Calculated properties

As$_3$Cs$_6$In (P2$_1$/m) by DFT-HSE06 -> calculated direct gap E$_g$^dir 1.42 eV